Calculated properties

A 2D form of Ni2BiS (space group Pmma, no. 51) (2 layers) was studied in rev-vdW-DF2, where its WF equals 4.4 eV.
a (001)-oriented MgZn2 surface (space group C2/c, no. 15) (4.8 Å film) was studied in GGA-PBEsol, where its WF equals 3.9 eV.
A slab cut parallel to the (110) plane of Ti4MnIr (about 8 Å thick, with Co for the outermost Ir) was studied in HSE, where its WF equals 4.2 eV.
a (010)-oriented CaIrIn2 surface (space group Cmcm, no. 63) (10.4 Å film) was studied in r²SCAN, where its WF equals 2.7 eV.
Within BLYP, a sheet of InSb2Se (remark: doubtful) is found to have a WF of 5.1 eV.
Within N12, a (001)-oriented NiAuSn3 surface (space group P2_1/c, no. 14) (8.4 Å film) is found to have a WF of 3.9 eV.
a (110)-oriented TiPtCuAl surface (space group F-43m, no. 216) (10.8 Å film) was studied in r²SCAN, where its WF equals 4.4 eV.
Within WC, a (10-10)-oriented Sc4Rh2CuZn surface (space group R-3m, no. 166) (5.3 Å film) is found to have a WF of 2.9 eV.
Within GGA-PBEsol, the (100) surface of Gd2BiO2 (space group I4/mmm) (5.8 Å film) (remark: doubtful) is found to have a WF of 2.9 eV.
Within HSE, the (11-20) surface of IrCo2Ni (space group P-6m2) (6.5 Å film) is found to have a WF of 4.3 eV.
The (100) surface of Au3Cu7 (space group C2/m) (13.3 Å film) was studied in HSEsol, where its WF equals 4.6 eV.
a (110)-oriented BaNiSb surface (space group P2_13, no. 198) (9.7 Å film) was studied in r²SCAN, where its WF equals 2.4 eV.
Within DFT-LDA, a (100)-oriented MnIr2Ni6 surface (space group P-1, no. 2) (8.6 Å film) (remark: not the ground state) is found to have a WF of 5.2 eV.
Within r²SCAN, a (110)-oriented TaRuAu surface (space group I4mm, no. 107) (11.7 Å film) is found to have a WF of 4.8 eV.
The (110) surface of CoNiCu (space group P4mm) (6.9 Å film) was studied in GGA-PBEsol, where its WF equals 4.9 eV.
Within HSE, a (110)-oriented Rh3CoGa4 surface (space group P4/mmm, no. 123) (8.4 Å film) (remark: doubtful: the k-mesh, or the interpolation on it, may be too coarse) is found to have a WF of 4.7 eV.
a (110)-oriented Mg3ScNi4 surface (space group P4/mmm, no. 123) (6.5 Å film) was studied in BLYP, where its WF equals 3.1 eV.
Within GGA-PBEsol, a (100)-oriented Hf3CoGe2 surface (space group Pnma, no. 62) (15.8 Å film) is found to have a WF of 4.2 eV.
a (100)-oriented Sr2InAs2 surface (space group Cmc2_1, no. 36) (6.5 Å film) was studied in optB88-vdW, where its WF equals 2.8 eV.
A slab cut parallel to the (110) plane of PtSi (about 8 Å thick, with Al for the outermost Si) was studied in HSE, where its WF equals 4.4 eV.
Within SOGGA, a slab cut parallel to the (11-20) plane of WTi2VC4 (about 8 Å thick, with Hf for the outermost Ti) is found to have a WF of 3.8 eV.
A slab cut parallel to the (11-20) plane of Zr4GeC2As (about 8 Å thick) was studied in r²SCAN, where its WF equals 3.5 eV.
a (10-11)-oriented Hf6Zn7 surface (space group R-3m, no. 166) (13.3 Å film) was studied in GGA-PBEsol, where its WF equals 3.8 eV.
The (110) surface of Ti3TaRu4 (space group P4/mmm) (8.7 Å film) was studied in GGA-PBEsol, where its WF equals 4.7 eV.